DFT results

rev-vdW-DF2 run on cyclic adsorbate cyclo[C(CH2CH3)CH2CH2CH2CH2CH2] on a Mo(111) slab finished: shortest bond from adsorbate C to surface Mo = 2.24 Å, shortest bond from adsorbate H to surface Mo = 1.99 Å, longest C-C bond length within the adsorbate = 1.53 Å, C-H bond length within the adsorbate = 1.17 Å